DFT results

[optB88-vdW//rev-vdW-DF2] surface reaction TiHNCl_ads → TiNCl_ads + H_ads on TiN(100), N/Ti termination (remark: this method puts whole depositions too far uphill): ΔE of reaction with adsorbates at infinite separation = 1.20 eV
[r2SCAN+rVV10] rocksalt MgO, (001)-oriented film under +2% biaxial strain, space group I4/mmm (remark: not checked against measurements): average bond length dav of Mg = 2.111 angstrom, shortest Mg–ligand distance = 2.070 angstrom, effective co-ordination number of magnesium = 6, largest magnesium shift from the ideal position = 0.00 angstrom, largest oxygen shift from the ideal position = 0.00 angstrom
[ωB97M-V//r2SCAN+rVV10] Si(111):H with one H per top Si, etch step (*Si)2Si(OH)2 + HF(g) → (*Si)SiF(OH)2 + *SiH (HF breaking the Si-Si back bond; once the site has reacted with 1 H2O), 1.15 nm² surface cell (remark: r2SCAN+rVV10 missed its lab check on barriers): activation energy from the adsorbed state = 1.72 eV, relative energy of the transition state, with the separated reactants as zero = 1.26 eV, reverse barrier = 2.51 eV
[detailed balance with unit sticking on rev-vdW-DF2] AlClI2 on the mixed aluminum/iridium-terminated IrAl (110) surface (remark: this method missed its lab check on binding energies): log10 of the thermal desorption rate constant k_des in s⁻¹ at 200 °C = -16.0, log10 of the thermal desorption rate constant k_des in s⁻¹ at 300 °C = -10.3, log10 of the thermal desorption rate constant k_des in s⁻¹ at 400 °C = -6.2
[r2SCAN-D4//PBE0-D3(BJ)] gas-phase reaction Nb(NtBu)(NMe2)3 → Nb(NtBu)(NMe2)2 + NMe2 (remark: not checked against measurements): bond dissociation enthalpy at 298 K = 328.3 kJ mol⁻¹
[r2SCAN+rVV10] amorphous Al2O3 with 7.2 OH per nm², N atom (bonded to H and 2 C, and to Al of the surface) of intact adsorbed HNEtMe, coverage 0.90 per nm² (remark: one small patch, and a learned potential made the glass; the surface is metastable, as it has a lower form): N–H bond length = 1.02 angstrom, d_min(N–C) = 1.48 angstrom, max. N-C bond distance = 1.49 angstrom, bond length between adsorbate N and surface Al = 2.04 angstrom, height relative to the topmost heavy atom of the surface before adsorption = 0.0 angstrom
[HSE06 on r2SCAN geometries] amorphous phase of In-Ga-Zn-O with 1:2:1 cation stoichiometry, O atom (neighbours Ga at 1.86 Å (which has 3 O), Zn at 1.93 Å (4 O), In at 2.06 Å (5 O); 3.09 Å from the defect) at an O vacancy (charge +1; the missing O was bonded to 2 Ga and 1 Zn; nearest metals Zn at 1.8 Å, Ga at 1.9 Å, Ga at 2.3 Å, Ga at 2.9 Å and Ga at 3.6 Å) (remark: not checked against measurements; a learned potential made the glass; this form is never the stable one in HSE06): ¹⁷O isotropic hyperfine coupling constant = -53.2 MHz, ¹⁷O HFC tensor principal value of least magnitude = -42.7 MHz, oxygen-17 principal hyperfine parameter A of intermediate magnitude = -43.4 MHz, ¹⁷O hyperfine coupling Azz (largest-magnitude principal value) = -73.4 MHz
[r2SCAN+rVV10] glassy SiO_x at x = 1.5 (Si44O66 structural model), reaction Si-Si + NH3 → Si-NH2 + H-Si of one molecule with one Si-Si bond, at one 2.36 Å bond picked for a low product, with the attacked Si bonded to 2 O and 2 Si, and the leaving Si to 2 O and 2 Si at angles of 97°, 115° and 117° to the bond (remark: barely checked against measurements; the glass is a bond-switching model; other bonds change too; probably about 0.2 eV too low, to judge by coupled cluster on molecules): relative TS energy ΔETS (w.r.t. the gas-phase reactant and guest-free glass) = 2.84 eV, activation energy relative to the molecule's lowest-energy state next to the bond = 3.53 eV